Computed values

Q: What does r2SCAN+rVV10 give for Pb7Sb2F20 (C2/m, #12)?
A: The B_0 is 55 GPa.